Simulation summary

When B_Se in zinc selenide (ZnSe) (1 × 10^20 defects per cm^3, each with charge -1 and 2 unpaired electrons, no phonon scattering by free carriers) is calculated with PBEsol (partly with r2SCAN force constants) + T-matrix and Boltzmann transport (remark: the same calculation in r2SCAN missed its lab check on dopants that give free carriers; leaves out scattering by the defect's spin or reorientation; from a small supercell, whose images affect the defect strongly), the κ_L (300 K, defect mass perturbation only) is 16.6 W m-1 K-1. When Na_In in indium gallium zinc oxide (ZnInGaO4) (R3m) (ordered structure, neutral defects, concentration 1 × 10²⁰ cm⁻³, directionally averaged) is calculated with r2SCAN + T-matrix and Boltzmann transport (remark: this method missed its lab check; the real, disordered material conducts heat much less well), the κ_L (300 K, defect mass perturbation only) is 22.3 W m-1 K-1 and the lattice thermal conductivity κ_L at 300 K including only the force-constant perturbation of the defect is 15.6 W m-1 K-1. When Ca_C in 4H-silicon carbide (4H phase, Ca displaced from the C h site on relaxation, +2 charge state, 1×10²⁰ defects per cm³, without scattering by free carriers, isotropic average) is calculated with r2SCAN + T-matrix and Boltzmann transport (remark: this method missed its lab check on dopants that give free carriers; may not be converged in the phonon mesh; rough, as its electronic state depends on the k-points), the κ_L (300 K, defect mass perturbation only) is 298 W m-1 K-1. When Na_Ga in gallium nitride (GaN) (defect conc. 1E20/cm3, q = +1, 3 unpaired e⁻, directional avg., excl. free-carrier scattering) is calculated with r2SCAN + T-matrix and Boltzmann transport (remark: this method missed its lab check on dopants that give free carriers; the defect's scattering is probably a little low; leaves out scattering by the defect's spin or reorientation; the change in the bonds probably reaches beyond the atoms calculated; sensitive to a small gap between the defect's levels), the lattice thermal conductivity κ_L at 300 K including only the force-constant perturbation of the defect is 75.3 W m-1 K-1. We ran PBEsol (partly with r2SCAN force constants) + T-matrix and Boltzmann transport on Mn_Ga in α-gallium(III) oxide (defect conc. 1E20/cm3, q = +1, 3 unpaired e⁻, directional avg., excl. free-carrier scattering) (remark: the same calculation in r2SCAN missed its lab check on dopants that give free carriers; the defect's scattering is probably a little low; leaves out scattering by the defect's spin or reorientation) and found that its lattice thermal conductivity κ_L at 300 K for a boundary mean free path of 20 nm is 5.52 W m-1 K-1, its lattice thermal conductivity κ_L at 300 K for a boundary mean free path of 100 nm is 8.47 W m-1 K-1 and its lattice thermal conductivity κ_L at 300 K for a boundary mean free path of 1000 nm is 12.4 W m-1 K-1. When Mg_Si in zinc-blende GeSi (ordered structure, neutral charge state, 2 unpaired electrons) is calculated with PBEsol (partly with r2SCAN force constants) + T-matrix and Boltzmann transport (remark: the same calculation in r2SCAN missed its lab check; leaves out scattering by the defect's spin or reorientation; the change in the bonds probably reaches beyond the atoms calculated; rough, as its electronic state depends on the k-points; the real, disordered material conducts heat much less well), the κ_L at 300 K with 1 × 10¹⁷ defects/cm³ is 108 W m-1 K-1, the phononic thermal conductivity at 300 K with 1 × 10¹⁸ defects per cubic centimeter is 101 W m-1 K-1, the phonon contribution to the thermal conductivity at 300 K with 1 × 10¹⁹ defects per cm³ is 76.0 W m-1 K-1, the lattice thermal conductivity at 300 K for a defect concentration of 1 × 10²⁰ cm⁻³ is 36.9 W m-1 K-1 and the lattice thermal conductivity at 300 K for a defect concentration of 1 × 10²¹ cm⁻³ is 13.0 W m-1 K-1. When As_i in zinc oxide (ZnO) (q = +3, without phonon-carrier scattering, orientational average) is calculated with r2SCAN + T-matrix and Boltzmann transport (remark: this method missed its lab check on dopants that give free carriers; the defect's scattering is probably a little low; its structure depends on the supercell's size), the κ_L at 300 K with 1 × 10¹⁷ defects/cm³ is 47.9 W m-1 K-1, the phononic thermal conductivity at 300 K with 1 × 10¹⁸ defects per cubic centimeter is 46.8 W m-1 K-1, the phonon contribution to the thermal conductivity at 300 K with 1 × 10¹⁹ defects per cm³ is 39.7 W m-1 K-1, the lattice thermal conductivity at 300 K for a defect concentration of 1 × 10²⁰ cm⁻³ is 20.5 W m-1 K-1 and the lattice thermal conductivity at 300 K for a defect concentration of 1 × 10²¹ cm⁻³ is 6.90 W m-1 K-1. When Co_i in zinc-blende boron phosphide (F-43m) (1 × 10^20 defects per cm^3, each with charge +1 and 2 unpaired electrons, no phonon scattering by free carriers) is calculated with r2SCAN + T-matrix and Boltzmann transport (remark: this method missed its lab check on dopants that give free carriers; leaves out scattering by the defect's spin or reorientation), the lattice thermal conductivity κ_L at 300 K with the defect modeled as a massless force-constant perturbation is 333 W m-1 K-1. When Co on C's site in C (Fd-3m) (charge -2, 3 unpaired electrons, no free-carrier scattering) is calculated with r2SCAN + T-matrix and Boltzmann transport (remark: this method missed its lab check on dopants that give free carriers; leaves out scattering by the defect's spin or reorientation), the κ_L at 300 K with 1 × 10¹⁷ defects/cm³ is 2320 W m-1 K-1, the phononic thermal conductivity at 300 K with 1 × 10¹⁸ defects per cubic centimeter is 2160 W m-1 K-1, the phonon contribution to the thermal conductivity at 300 K with 1 × 10¹⁹ defects per cm³ is 1500 W m-1 K-1 and the lattice thermal conductivity at 300 K for a defect concentration of 1 × 10²⁰ cm⁻³ is 573 W m-1 K-1. We ran PBEsol (partly with r2SCAN force constants) + T-matrix and Boltzmann transport on Cu_i in monoclinic hafnia (+1 charge state, 1 × 10²⁰ defects per cm³, excluding scattering by free carriers, isotropic average) (remark: the same calculation in r2SCAN missed its lab check on dopants that give free carriers; the defect's scattering is probably a little low; the host's anharmonic force constants fit less well than usual) and found that its lattice thermal conductivity κ_L at 300 K for a boundary mean free path of 20 nm is 4.87 W m-1 K-1, its lattice thermal conductivity κ_L at 300 K for a boundary mean free path of 100 nm is 7.41 W m-1 K-1 and its lattice thermal conductivity κ_L at 300 K for a boundary mean free path of 1000 nm is 10.2 W m-1 K-1. We ran HSE06 (partly with r2SCAN force constants) + T-matrix and Boltzmann transport on Pt_Al in corundum (aluminum oxide) (defect charge -3, Pt in a relaxed off-site position, scattering by free carriers excluded, 1e20 defects per cm³) (remark: the same calculation in r2SCAN missed its lab check on dopants that give free carriers; the defect's scattering is probably a little low; may not be converged in the phonon mesh) and found that its κ_L (⊥ c, 300 K) is 19.0 W m-1 K-1 and its κ_L ∥ c at 300 K is 19.9 W m-1 K-1. We ran r2SCAN + T-matrix and Boltzmann transport on Cr on Al's site in zinc-blende AlAs (F-43m) (charge -1, 4 unpaired electrons, no free-carrier scattering, 1e20 defects/cm³) (remark: this method missed its lab check on dopants that give free carriers; the defect's scattering is probably a little low; leaves out scattering by the defect's spin or reorientation) and found that its lattice thermal conductivity κ_L at 300 K for a boundary mean free path of 20 nm is 6.31 W m-1 K-1, its lattice thermal conductivity κ_L at 300 K for a boundary mean free path of 100 nm is 11.5 W m-1 K-1 and its lattice thermal conductivity κ_L at 300 K for a boundary mean free path of 1000 nm is 16.3 W m-1 K-1. We ran r2SCAN + T-matrix and Boltzmann transport on Ca_In in bixbyite indium(III) oxide (Ia-3) (In site with C2 symmetry, charge state +1, free-carrier scattering neglected, defect concentration 1 × 10²⁰ cm⁻³) (remark: this method missed its lab check on dopants that give free carriers; the defect's scattering is probably a little low) and found that its lattice thermal conductivity κ_L at 300 K for a boundary mean free path of 20 nm is 3.34 W m-1 K-1, its lattice thermal conductivity κ_L at 300 K for a boundary mean free path of 100 nm is 5.29 W m-1 K-1 and its lattice thermal conductivity κ_L at 300 K for a boundary mean free path of 1000 nm is 8.68 W m-1 K-1. When W_Al in aluminum nitride (AlN) (q = +2, S = 1/2, no electron-phonon scattering, defect density 1e20 cm⁻³, orientational average) is calculated with HSE06 (partly with r2SCAN force constants) + T-matrix and Boltzmann transport (remark: the same calculation in r2SCAN missed its lab check on dopants that give free carriers; the defect's scattering is probably a little low; leaves out scattering by the defect's spin or reorientation; from a small supercell, whose images affect the defect strongly; the force constants are rough), the lattice thermal conductivity κ_L at 300 K for a boundary mean free path of 20 nm is 26.1 W m-1 K-1, the lattice thermal conductivity κ_L at 300 K for a boundary mean free path of 100 nm is 48.0 W m-1 K-1 and the lattice thermal conductivity κ_L at 300 K for a boundary mean free path of 1000 nm is 65.1 W m-1 K-1. We ran r2SCAN + T-matrix and Boltzmann transport on C on O's site in rutile SnO2 (P42/mnm) (charge -1, 1 unpaired electron, no free-carrier scattering, 1e20 defects/cm³, averaged over directions) (remark: this method missed its lab check on dopants that give free carriers; the defect's scattering is probably a little low; leaves out scattering by the defect's spin or reorientation) and found that its lattice thermal conductivity κ_L at 300 K for a boundary mean free path of 20 nm is 11.2 W m-1 K-1, its lattice thermal conductivity κ_L at 300 K for a boundary mean free path of 100 nm is 21.4 W m-1 K-1 and its lattice thermal conductivity κ_L at 300 K for a boundary mean free path of 1000 nm is 33.9 W m-1 K-1. When Co_Ge in germanium (Ge) (uncharged, spin moment 1 μ_B per defect, 1e20 defects per cm³) is calculated with HSE06 (partly with r2SCAN force constants) + T-matrix and Boltzmann transport (remark: the same calculation in r2SCAN missed its lab check; leaves out scattering by the defect's spin or reorientation; from a small supercell, whose images affect the defect strongly), the κ_L (300 K, defect mass perturbation only) is 65.6 W m-1 K-1 and the lattice thermal conductivity κ_L at 300 K including only the force-constant perturbation of the defect is 33.5 W m-1 K-1. When H_i in rutile germania (1×10²⁰ cm⁻³ of defects in the +1 charge state, neglecting phonon-carrier scattering) is calculated with PBEsol (partly with r2SCAN force constants) + T-matrix and Boltzmann transport (remark: the same calculation in r2SCAN missed its lab check on dopants that give free carriers; the defect's scattering is probably a little low), the κ_L (⊥ c, 300 K) is 34.1 W m-1 K-1 and the κ_L ∥ c at 300 K is 55.3 W m-1 K-1. We ran r2SCAN + T-matrix and Boltzmann transport on C_N in indium nitride (InN) (uncharged, spin moment 1 μ_B per defect, 1e20 defects per cm³) (remark: this method missed its lab check; leaves out scattering by the defect's spin or reorientation; rough, as its electronic state depends on the k-points; sensitive to a small gap between the defect's levels) and found that its κ_L (⊥ c, 300 K) is 53.2 W m-1 K-1 and its κ_L ∥ c at 300 K is 62.6 W m-1 K-1. We ran PBEsol (partly with r2SCAN force constants) + T-matrix and Boltzmann transport on Zn_Si in β-silicon nitride (P63/m) (1×10^20 uncharged defects per cm³, each with 2 unpaired electrons) (remark: the same calculation in r2SCAN missed its lab check; leaves out scattering by the defect's spin or reorientation; may not be converged in the phonon mesh; this method makes the pure crystal's conductivity far too high; the force constants are rough; sensitive to a small gap between the defect's levels) and found that its κ_L (⊥ c, 300 K) is 42.5 W m-1 K-1 and its κ_L ∥ c at 300 K is 75.7 W m-1 K-1. When H on O's site in monoclinic ZrO2 (P21/c) (threefold O site, charge -1, no free-carrier scattering, averaged over directions) is calculated with r2SCAN + T-matrix and Boltzmann transport (remark: this method missed its lab check on dopants that give free carriers; the defect's scattering is probably a little low; the change in the bonds probably reaches beyond the atoms calculated; the host's anharmonic force constants fit less well than usual; sensitive to a small gap between the defect's levels), the κ_L at 300 K with 1 × 10¹⁷ defects/cm³ is 10.8 W m-1 K-1, the phononic thermal conductivity at 300 K with 1 × 10¹⁸ defects per cubic centimeter is 10.7 W m-1 K-1, the phonon contribution to the thermal conductivity at 300 K with 1 × 10¹⁹ defects per cm³ is 10.6 W m-1 K-1, the lattice thermal conductivity at 300 K for a defect concentration of 1 × 10²⁰ cm⁻³ is 9.20 W m-1 K-1 and the lattice thermal conductivity at 300 K for a defect concentration of 1 × 10²¹ cm⁻³ is 5.45 W m-1 K-1.